Simulation summary

With r2SCAN+rVV10, we obtain for the 119Sn Mössbauer spectrum of NH₄Sn(C₂O₄)F [P2₁/c] a chemical isomer shift of tin relative to SnO₂ or CaSnO₃ of 3.42 mm/s, a Sn quadrupole splitting of 1.96 mm/s, a principal component of the electric field gradient at the tin site of -23.3 ×10²¹ V/m² and a Sn quadrupolar asymmetry parameter ηQ of 0.29. Calculations on La2Rh7P4 [Pmn21] with DFT-r2SCAN yield a mean net atomic charge of La from Bader analysis of 1.61 e, a mean net atomic charge of Rh from Bader analysis of -0.28 e and a mean net atomic charge of P from Bader analysis of -0.32 e. With DFT-r2SCAN, we obtain for SrAgScSe₂S [Cmcm] a bulk elastic modulus of 57 GPa. Calculations on VW₇ [P4/mmm] with DFT-r2SCAN yield a width of the hyperbolic region of 0.00 eV and a mean interband ε″ (800–2500 nm) of 27. Calculations on CsTmP₄O₁₂·6H₂O [C2/c] with DFT-r2SCAN yield a ΔEf of -1.86 eV atom⁻¹. Calculations on NaGeAs₃ [P2₁/m] with r2SCAN+rVV10 yield a per-atom electron population of the occupied As(4p) states of 3.4 and a DOS-weighted average of E − E_VBM over occupied As 4p states of -3.25 eV. With r2SCAN+rVV10, we obtain for NdBr₂F [R3m] a m*_DOS (electrons) of 1.1 mₑ, an effective conduction band density of states (300 K) of 2.8e+19 cm^-3, an E_CB2 − E_CB1 of 1.09 eV, a valence-band hole effective mass of 1.1 mₑ, a mdh* of 1.5 mₑ and a hole effective density of states (Nv) at 300 K of 4.8e+19 cm^-3. Calculations on BaPtAs [I4₁md] with r2SCAN+rVV10 yield an abs. cross section per particle volume (small sphere in water, 400–700 nm) of 20 μm²/μm³ and an abs. cross section per particle volume (small sphere in water, 700–1350 nm) of 8.8 μm²/μm³. With DFT-r2SCAN, we obtain for Ba2YIrO6 [Fm-3m] a highest O NQR frequency of 1.25 MHz. With r2SCAN+rVV10, we obtain for C₁₆H₁₂Cl₂OS [P2₁] a ΔEf of -0.07 eV atom⁻¹. Calculations on In₂PoS₂ [I4₁md] with r2SCAN+rVV10 yield an energy separation between the two highest valence bands of 0.00 eV. Calculations on MgAl₂O₄ (magnesium aluminum oxide) [R3m] with DFT-r2SCAN yield a mean Bader atomic volume of magnesium of 4.8 Å³, a mean Bader atomic volume of aluminum of 3.3 Å³ and a mean Bader atomic volume of oxygen of 13.6 Å³. With DFT-r2SCAN, we obtain for Sr₂ScTiO₆ [C2/m] a V/N of 12.8 Å3/atom. Calculations on Na5Gd4Si4O16F [I-4] with DFT-r2SCAN yield a ΔEf of -3.15 eV atom⁻¹. With r2SCAN+rVV10, we obtain for VSbSe₄ [C2/m] a shortest V–Se bond length of 2.55 Å and a shortest Sb–Se bond length of 2.68 Å. With DFT-r2SCAN, we obtain for CaAg₂In₂ [C2/m] an interband imaginary permittivity ε″ at 0.5 eV of 39, an interband imaginary permittivity ε″ at 0.75 eV of 36, an interband imaginary permittivity ε″ at 1 eV of 27, an interband imaginary permittivity ε″ at 1.25 eV of 24, an interband imaginary permittivity ε″ at 1.5 eV of 18 and an interband imaginary permittivity ε″ at 2 eV of 17. With DFT-r2SCAN, we obtain for BaPd₃Al₅ [Cmcm] a N_5d(EF) of Ba in states/(eV·Ba atom) of 0.55, a N_4d(EF) of Pd in states/(eV·Pd atom) of 0.19 and a N_3p(EF) of Al in states/(eV·Al atom) of 0.40. With DFT-r2SCAN, we obtain for Sc₃CBi [Cmcm] a DOS at EF of 0.61 per eV per atom. With r2SCAN+U shifted to the HSE06 gap, we obtain for Na₂SrWF₈ [Pmmm] a RI at 589 nm (along a) of 1.58, a nb(589 nm) of 1.55 and a n (E ∥ c, λ = 589 nm) of 1.56. With r2SCAN+rVV10, we obtain for CsAg₂AtCl₂ [P2₁/m] a calculated min. direct gap of 2.26 eV, a calculated fundamental gap including spin–orbit effects of 1.84 eV and a calculated minimum vertical band gap in the presence of SOC of 1.84 eV. With DFT-r2SCAN, we obtain for TaPdAu₄ [C2/m] an unscreened Drude ħω_p of 4.02 eV, a lowest principal unscreened plasma frequency of 3.74 eV, a lowest plasmon energy of 22.21 eV, a solar energy absorption of an opaque layer of 45 %, a visible transmittance T_vis at a film thickness of 10 nm of 23 % and a width of the hyperbolic region of 0.00 eV. Calculations on TlSrTbBr₆ [P-31c] with r2SCAN+rVV10 (remark: 4f levels left out) yield a convex hull distance ΔE_hull of 39 meV atom⁻¹, a calculated density of 4.60 g/cc and a formation energy with SOC of -1.920 eV atom⁻¹. Calculations on Zr₂Ru₅ZnB₂ [P4/mbm] with DFT-r2SCAN yield a shortest Ru–B bond length of 2.19 Å, a shortest Ru–Zn bond length of 2.61 Å and a shortest Zr–B bond length of 2.62 Å. Calculations on C₅H₉N₉O₂S [P-1] with r2SCAN+rVV10 yield a shortest H–O bond length of 1.02 Å, a shortest H–N bond length of 1.03 Å, a shortest C–H bond length of 1.09 Å, a shortest C–N bond length of 1.29 Å, a nearest-neighbour spacing d(N–N) of 1.30 Å and a shortest O–S bond length of 1.54 Å.